When CoMoTiNb (P4mm, #99) is calculated with DFT (LDA) (remark: doubtful: it includes the strain energy of another functional's geometry), the ΔE<sub>f</sub> is -0.20 eV/atom. When WZr2S4Se2 (P-6m2) is calculated with rev-vdW-DF2, the average volume per atom is 22.1 A^3/atom. When K<sub>2</sub>Mg<sub>2</sub>SbBi (I-4m2, #119) is calculated with DFT-PBEsol, the effective mass of electrons is 0.10 m0. We ran GFN1-xTB (tight binding) on Ga4NP3 (P3m1) (+1% uniaxial strain along [1-100]) and found that its strain energy is 0.633 meV atom⁻¹ and its σ (uniaxial, tension positive) is 0.989 GPa. We ran RPA@r²SCAN on ZnInAsTe (R3m) and found that its ΔE<sub>f</sub> is -0.45 eV/atom. When ZrAu<sub>3</sub>NaTe<sub>4</sub> (P-42m, #111) ((100) plane strained biaxially by -2.4%) is calculated with DFT-HSE06, the theoretical smallest direct gap is 1.479 eV, the reciprocal of the direction-averaged inverse hole effective mass is 0.535 m0, the strain energy is 7.160 meV atom⁻¹ and the mean in-plane normal stress in the tension-positive convention is -1.583 GPa. When AlPd3 (Pm-3m) is calculated with TM, the ΔE<sub>f</sub> is -0.58 eV/atom. We ran PET-MAD-S 1.6 (machine-learned potential) on SnMgF<sub>6</sub> (P312, #149) and found that its C<sub>44</sub> is 54.39 GPa, its Poisson's ratio (Hill) is 0.209, its longitudinal wave velocity of the polycrystalline aggregate is 4.988 km/s, its shear sound speed (polycrystalline) is 3.026 km/s and its Debye temperature from elastic constants is 429.6 K.